{"compound": "Co4La2SiGeN2", "space_group": "Amm2", "system": "spins alternating (010) planes", "method": "HSE06 hybrid DFT", "calculated band gap [eV]": 0.0}
{"compound": "In2Al4P3Bi3", "space_group": "P3m1", "system": "on the lattice of In2Al4P3Sb3", "method": "WC", "calculated band gap [eV]": 0.0}
{"compound": "In2Au2Sr", "space_group": "P4/nmm", "method": "HSE12s", "calculated band gap [eV]": 0.0}
{"compound": "WInN3", "space_group": "Pmc2_1", "system": "+3% biaxial strain in the (001) plane, other dimensions held", "method": "HSE06 hybrid DFT", "calculated band gap [eV]": 1.8}
{"compound": "ZnGeO3", "space_group": "R-3", "method": "evGW@r²SCAN", "calculated band gap [eV]": 4.4}
{"compound": "C4H12I4N2", "space_group": "P-1", "method": "GW (G0W0@r²SCAN)", "calculated band gap [eV]": 3.9}
{"compound": "Zn4CdMgO6", "space_group": "P3", "method": "HSE06 hybrid DFT", "calculated band gap [eV]": 2.6}
{"compound": "Y4SeO2", "space_group": "R-3m", "system": "+1% biaxial strain in the (11-20) plane", "method": "HSE06 hybrid DFT", "calculated band gap [eV]": 0.0}
{"compound": "Ge8H26Al2N4", "space_group": "P-1", "method": "DD-PBE0", "calculated band gap [eV]": 6.1}
{"compound": "GaIr4Ca2Si3", "space_group": "P-4m2", "method": "N12-SX", "calculated band gap [eV]": 0.0}
{"compound": "Mn3GeSn2", "space_group": "P6/mmm", "system": "no spin", "method": "DFT-LDA", "calculated band gap [eV]": 0.0}
{"compound": "Sc3Y2Ga2N7", "space_group": "R3m", "system": "+2.4% biaxial strain in the (0001) plane", "method": "HSE06 hybrid DFT", "calculated band gap [eV]": 1.4}